First-principles data

r²SCAN gives Nb2VSi2 [P4/mbm] an ε1 at 633 nm of 0.72 and an ε2 at 633 nm of 22. r²SCAN gives TbH3 [P-3c1] a formation energy of -0.72 eV per atom. HSE06 gives CsLiSiAs2 [#67] a calculated direct gap Eg^dir of 1.51 eV and a bandgap calculated with spin–orbit coupling (SOC) of 1.51 eV. r²SCAN predicts that NbWB2 [#26] has an electric field gradient (EFG) Vzz at niobium nuclei of -1.43 ×10²¹ V/m², an EFG asymmetry parameter η at the Nb site of 0.43, an absolute value of eQV_zz/h at the niobium nucleus of 11.1 MHz, a maximum niobium nuclear quadrupole resonance (NQR) frequency of 1.82 MHz, an electric field gradient (EFG) Vzz at tungsten nuclei of 4.54 ×10²¹ V/m² and an EFG asymmetry parameter η at the W site of 0.72.